First-principles data

Q: What does PBEsol give for FeMnPt4Ni4 (No. 99) (remark: not the ground state)?
A: The formation energy is -0.09 eV atom⁻¹.